DFT results

Compound & Symmetry & Case & Theory & Remark & Result \\
\hline
tetragonal Nb$_2$MoRu$_4$Ag & P4/mmm & (001) in-plane biaxial strain of -2% & rMS-RPBEl & - & near-Fermi-level density of states (DOS, window half-width ≈ 0.2 eV) 0.798 states/eV per atom; E(ε) − E(0) 2.038 meV per atom; average of the two in-plane principal stresses (tension taken as positive) -1.434 GPa \\
cubic MgLa$_3$O & Pm$\bar{3}$m & at 2 GPa & r2SCAN meta-GGA & - & near-Fermi-level density of states (DOS, window half-width ≈ 0.2 eV) 0.704 states/eV per atom \\
tetragonal Ba$_2$CaTcO$_6$ & I4/m & - & DFT (PBEsol) & - & near-Fermi-level density of states (DOS, window half-width ≈ 0.2 eV) 0.506 states/eV per atom \\
orthorhombic Ba$_2$CaAu & Pmmn & (100) in-plane biaxial strain of -2.4% & rMGGAC & - & near-Fermi-level density of states (DOS, window half-width ≈ 0.2 eV) 1.135 states/eV per atom \\
SrPd2SnP & I4mm & +2.4% biaxial strain in the (001) plane & DFT-LDA & - & near-Fermi-level density of states (DOS, window half-width ≈ 0.2 eV) 0.417 states/eV per atom \\
tetragonal YAu$_4$Ag$_2$ & I4/mmm & (001) in-plane biaxial strain of -2% & r2SCAN meta-GGA & - & near-Fermi-level density of states (DOS, window half-width ≈ 0.2 eV) 0.451 states/eV per atom; E(ε) − E(0) 8.422 meV per atom; average of the two in-plane principal stresses (tension taken as positive) -3.821 GPa \\
tetragonal CrCoPt$_2$ & P4/mmm & (001) in-plane biaxial strain of +3% & HSE06 hybrid DFT & doubtful: the cells may be in different spin or electronic states, so their differences needn't come from the stated change & near-Fermi-level density of states (DOS, window half-width ≈ 0.2 eV) 0.621 states/eV per atom; spin polarization near E$_F$ 8.74 %; largest local magnetic moment (spin contribution) 3.544 Bohr magnetons; E(ε) − E(0) 77.63 meV per atom; average of the two in-plane principal stresses (tension taken as positive) 4.683 GPa \\
rhombohedral SnPAs$_2$ & R3m & - & HSE06 hybrid DFT & - & near-Fermi-level density of states (DOS, window half-width ≈ 0.2 eV) 0.302 states/eV per atom; ⟨v$_F$⟩ 6.809 10⁵ m/s \\